Calculated properties

crystal & symmetry & theory & E_f [eV/atom] \\
\hline
Ni3PdGe4 & Pm & r²SCAN & -0.28 \\
Ca2Ni2Ge & C2/c & r²SCAN & -0.41 \\
LiCuUS4 & Imm2 & r²SCAN & -1.14 \\
Y2Co5Zn5 & Pmmm & r²SCAN & -0.17 \\